Simulation summary

[r²SCAN] KTbCr2O8 (P212121): electron effective mass = 23.00 electron masses
[r2SCAN+U] radium iron tantalum oxide Ra2FeTaO6 (Fm-3m): electron effective mass = 3.70 electron masses